Calculated properties

Compound & Symmetry & Case & Functional & Result \\
\hline
CuPN$_{2}$ & I$\bar{4}$2d & +2.25% uniaxial strain along [110] & DFT-r2SCAN & lowest zone-center optical phonon frequency (negative if imaginary) 107.8 1/cm; lattice contribution to the c-axis thermal conductivity at 300 K 12.49 W/m-K \\
CrB-type TaB & - & +0.75% uniaxial strain along [001] & DFT-PBEsol & lowest zone-center optical phonon frequency (negative if imaginary) 171.4 1/cm \\
Sn3SSe3Te2 & P3m1 & - & rVV10 & lowest zone-center optical phonon frequency (negative if imaginary) 18.89 1/cm \\
MoSi2-type PdTi$_{2}$ & - & - & PET-MAD-S 1.6 (machine-learned potential) & lowest zone-center optical phonon frequency (negative if imaginary) 164.2 1/cm \\
BaSrHf2O6 & R3 & at 5 GPa & DFT-PBEsol & lowest zone-center optical phonon frequency (negative if imaginary) 112.3 1/cm; average ε$_{∞}$ 4.120; polarization-averaged long-wavelength refractive index 2.030; birefringence Δn (n$_{e}$ − n$_{o}$) -0.083 \\
Pt$_{3}$Nb & Pm$\bar{3}$m & on the lattice of NbRh3 & PET-OMat-S (machine-learned potential) & lowest zone-center optical phonon frequency (negative if imaginary) 119.0 1/cm \\
RbNaIn2Br4 & P2/m & on the lattice of KNaIn2Br4 & DFT-PBEsol & lowest zone-center optical phonon frequency (negative if imaginary) 18.79 1/cm; average ε$_{∞}$ 4.127; polarization-averaged long-wavelength refractive index 2.031 \\
Sn5C4Ge & Cm & - & PET-OMAD-S (machine-learned potential) & lowest zone-center optical phonon frequency (negative if imaginary) 68.72 1/cm \\